1. CaAgSn2Te4 (P2/m): r2SCAN+rVV10 mean Bader basin volume (Ag) 21.9 Å³, mean Bader basin volume (Ca) 14.4 Å³, mean Bader basin volume (Sn) 24.2 Å³, mean Bader basin volume (Te) 38.5 Å³